[DFT (r2SCAN)] corundum-type Ga₂O₃, substitutional Co impurity at the Ga site (remark: this charge state isn't settled): Bader charge of the Co atom in charge state +3 = 1.79 e